## cubic Y2RhPd (Fm-3m)
MS2 results
DOS near EF (about ±0.2 eV): 0.516 states/eV per atom
mean magnitude of the group velocity on the Fermi surface: 6.631 10⁵ m/s

## rhombohedral ordered PbGe0.6Si0.4 (R3m), on the lattice of Sn5Ge3Si2
AM05 results
remark: doubtful
DOS near EF (about ±0.2 eV): 0.417 states/eV per atom

## orthorhombic TiCuAl (Immm), on the lattice of TiAuAl
hybrid DFT (HSE06) results
DOS near EF (about ±0.2 eV): 0.663 states/eV per atom

## rhombohedral BaIr (R-3m), at 2 GPa
DFT (r2SCAN) results
remark: doubtful: the run may have ended in a false, metastable or unconverged electronic or spin state
DOS near EF (about ±0.2 eV): 0.676 states/eV per atom
mean magnitude of the group velocity on the Fermi surface: 3.191 10⁵ m/s
spin polarization near the Fermi level: -18.21 %

## orthorhombic Pb2HgSSe2 (Imm2)
r2SCAN+SOC results
DOS near EF (about ±0.2 eV): 0.083 states/eV per atom

## ZrRhPdAl (F-43m)
mBEEF results
DOS near EF (about ±0.2 eV): 0.624 states/eV per atom
mean magnitude of the group velocity on the Fermi surface: 4.321 10⁵ m/s

## hexagonal LaAg2Al3 (P6/mmm), on the lattice of LaPd2Al3
hybrid DFT (HSE06) results
DOS near EF (about ±0.2 eV): 0.236 states/eV per atom

## hexagonal Pt3Sn (P63/mmc), on the lattice of Ni3Sn
DFT (r2SCAN) results
remark: doubtful
DOS near EF (about ±0.2 eV): 0.366 states/eV per atom